First-principles data

Formula	Space group	System	Theory	Result
monoclinic LiSi2As3	Cc	temperature: 300, grain: 50, mass of: Si, mass: 72.6	Boltzmann equation in r2SCAN, with Si's mass set to 72.6	wave-like tunneling fraction of the lattice thermal conductivity at 300 K from the Boltzmann transport equation in r2SCAN with the mass of one element altered 1 %; Γ_4ph/Γ_total of heat-carrying phonons at 300 K (r2SCAN, BTE, mass of one element changed) 9 %; phonon MFP at 50% κ_L accumulation at 300 K from the r2SCAN BTE with the atomic mass of one element modified 169.1 nm; direction-averaged κ_L (50 nm grains, 300 K, r²SCAN phonon BTE, one element's mass changed) 4.11 W/m-K
GdScIr2H4	Amm2	-	r2SCAN meta-GGA	crystal density 10.64 g/cm^3; cohesive energy 4.64 eV per atom; total density of states (TDOS) at E_F 0.071 per eV per atom